Calculated properties

## tetragonal lanthanum platinum borocarbide (I4/mmm)
r²SCAN results
shear modulus μ: 80.1 GPa
tensile modulus: 212 GPa
Poisson ratio (ν): 0.32
crystallographic density Dx: 11.5 g/cm³
K: 201 GPa
universal elastic anisotropy (AU): 0.64

## hexagonal Y-Rh-Ir-In compound Y3Rh2IrIn3 (P-62m)
r²SCAN results
shear modulus μ: 33.5 GPa
tensile modulus: 91.1 GPa
Poisson ratio (ν): 0.36
crystallographic density Dx: 8.77 g/cm³
K: 109 GPa
universal elastic anisotropy (AU): 0.36